compound; space group; method; remark; formation energy [eV per atom]
Ca2HfO4; I4/mmm, No. 139; PBEsol; -; -3.22
Pb5CdSn2S8; Cm, No. 8; r2SCAN; -; -0.60
Mg4CdSnS6; P2/m, No. 10; r2SCAN; -; -1.28
B4NP2As; P3m1, No. 156; mBEEF; doubtful: it includes the strain energy of another functional's geometry; -0.16